Formula  Space group  Method  Result
Al$_4$In$_2$N$_3$As$_3$  Cm  PET-OMAD-S (machine-learned potential)  shear modulus (Hill average) 32.62 GPa; Young's modulus (Hill average) 87.78 GPa; Poisson's ratio (Hill average) 0.346; longitudinal speed of sound in a polycrystal 5.364 km/s; transverse speed of sound in a polycrystal 2.606 km/s; elastic Debye temperature 336.3 K
Hf$_2$Si$_3$C$_2$Ge$_3$  R3m  rev-vdW-DF2  density of states within about 0.2 eV of the Fermi level 0.512 states/eV per atom